At the spin-polarised G0W0@HSE06 level, MgFe₂Cr₃O₈ (space group No. 160) shows a separation between the conduction band edge and the lowest unoccupied d level in G₀W₀ starting from HSE06 of 0.00 eV.
According to spin-polarised G0W0@HSE06, monoclinic V₂O₃ has a separation between the conduction band edge and the lowest unoccupied d level in G₀W₀ starting from HSE06 of 0.00 eV.
At the spin-polarised G0W0@HSE06 level, CuVAs₂S₆ (space group No. 1) shows a separation between the conduction band edge and the lowest unoccupied d level in G₀W₀ starting from HSE06 of 0.00 eV.
At the spin-polarised G0W0@HSE06 level, NaFeF₃ (space group No. 63) (start: HSE06) shows a separation between the conduction band edge and the lowest unoccupied d level in G₀W₀ starting from HSE06 of 1.23 eV.
According to spin-polarised G0W0@HSE06, MgCrVO₄ (space group No. 74) has a separation between the conduction band edge and the lowest unoccupied d level in G₀W₀ starting from HSE06 of 0.00 eV.